formula & symmetry & case & functional & result \\
\hline
PdAg$_{3}$YO$_{4}$ & R3 & - & r2SCAN+rVV10 & crystallographic density D$_{x}$ 6.98 g cm⁻³; decomposition energy (negative if stable) 122 meV atom⁻¹; cohesive energy per atom 4.56 eV per atom \\
GaRu$_{2}$Fe$_{2}$Nb$_{2}$Ti & P$\bar{4}$m2 & double counting: fixed, bands: pbesol, kelvin: 600 & PBEsol+DMFT at 600 K with a fixed double counting & magnetic-ion character at the poorer band edge in DMFT, set to 0 if gapless or if a wide band determines the gap 0.00 % \\